In4GaAsSb4 (R3m) | PET-OMAD-S (machine-learned potential) | K_0: 45 GPa
Ga2Pd6Sc (#12), (010) surface plane, 4.5 Å thick layer | HSE06 hybrid DFT (remark: doubtful: it includes the strain energy of another functional's geometry) | surface energy: 1.11 J m-2
Ru2B3 (#194), Au substitutional on Ru (Au_Ru), substitution level 1/16 | optB88-vdW (remark: doubtful: it includes the strain energy of another functional's geometry) | energy of substitution: 3.86 eV
SnAg2SSe2 (#36), (010) surface plane, 7.2 Å thick layer | PET-MAD-S 1.6 (machine-learned potential) | surface energy: 0.18 J m-2
InAs, Re substitutional on In (Re_In), substitution level 1/16 | HSE06 hybrid DFT | calculated energy gap between occupied and unoccupied states: 0.267 eV
InSbGeTe4 (#160), nanosheet, 1L | SCAN | calculated lowest direct bandgap: 0.832 eV
Bi6TeO12 (R-3), S substituting for O (next to 1 Te), 1 in 24 | r2SCAN meta-GGA | energy of substitution: 2.53 eV
NbHf2TiO8 (#65) | r2SCAN meta-GGA | volume: 12.0 Å³ per atom